* clean Si(001)-2×1, reaction AsH3(g) → AsH2* + H* (dissociative adsorption; AsH2 goes to the Si atom and H to the Ge atom) at neighbouring atoms of two dimers in one row (bare Si and bare Ge), 2.36 nm² cell: r2SCAN+rVV10 transition-state interatomic distance of the As–Si bond made in the reaction 2.37 Å, transition-state interatomic distance of the H–Ge bond made in the reaction 1.90 Å, TS bond length of the As–H bond that is cleaved 1.78 Å, lower-bound estimate of the transition structure's imaginary frequency 774 cm⁻¹
* clean silicon (001) surface with a 2×1 reconstruction, reaction AsH3(g) → AsH2* + H* (dissociative adsorption) at the two atoms of one dimer (bare Si and bare Si), 2.36 nm² cell: r2SCAN+rVV10 transition-state interatomic distance of the As–Si bond made in the reaction 2.40 Å, transition-state interatomic distance of the H–Si bond made in the reaction 2.14 Å, TS bond length of the As–H bond that is cleaved 1.64 Å, lower-bound estimate of the transition structure's imaginary frequency 852 cm⁻¹